First-principles data

crystal  symmetry  theory  remark  direction-averaged hole mass m_h (harmonic mean) [mₑ]
YKFr2I6  #225  HSE06  doubtful  1.260